Computed values

* amorphous InGaZnO4 with a low mass density of 4.75 g cm⁻³, O atom (bonded to 2 Ga; to 2 Ga and 1 Zn without the defect; 2.90 Å from the defect) at interstitial H (charge +1; as a hydroxyl; nearest metals Zn at 2.4 Å, Ga at 2.5 Å, Zn at 2.7 Å, Zn at 3.3 Å and Zn at 3.3 Å): r2SCAN (remark: such values missed their lab check; a learned potential made the glass; includes a lasting rearrangement of the glass; the sign means little, as η is near 1) ¹⁷O quadrupolar coupling constant C_Q 5.63 MHz, η_Q 0.91